Simulation summary

When Sn$_{2}$ZrSe$_{5}$Te (space group P3m1, #156) is calculated with rMS-RPBEl, the theoretical VBM–CBM gap is 0.00 eV.
We ran HSE06 on IrIn$_{2}$ (space group Fddd, #70) ((001) plane strained biaxially by +1.5%) and found that its theoretical VBM–CBM gap is 0.00 eV.
When FeCo$_{4}$Ni$_{2}$ (space group R3m, #160) ((0001) plane strained biaxially by -1.5%) is calculated with PBEsol, the theoretical VBM–CBM gap is 0.00 eV.
When Pb2MgSbP (space group Cmc21) is calculated with r2SCAN, the theoretical VBM–CBM gap is 0.43 eV.
We ran HSE06 on Mn$_{4}$Rh$_{4}$CuIr$_{3}$Si$_{4}$ (space group P$\bar{4}$3m, #215) and found that its theoretical VBM–CBM gap is 0.00 eV.
We ran AM05 on RuIn$_{2}$ (space group Fddd, #70) and found that its theoretical VBM–CBM gap is 0.00 eV.
When KAuSe$_{2}$O$_{8}$ (space group P$\bar{1}$, #2) is calculated with HLE16, the theoretical VBM–CBM gap is 1.89 eV.
When Co3PdNi4 (space group Pmm2) is calculated with PBEsol, the theoretical VBM–CBM gap is 0.00 eV.